First-principles data

r²SCAN predicts that Al substituting for In (Al_In) in Sc₃Rh₂In₃ [No. 189] (site fraction 1/9) has a DOS within ~0.4 eV of EF of 0.590 states/eV per atom.

MGGAC gives Ga₃NPAs [No. 44] a reciprocal of the direction-averaged inverse hole effective mass of 0.226 mₑ.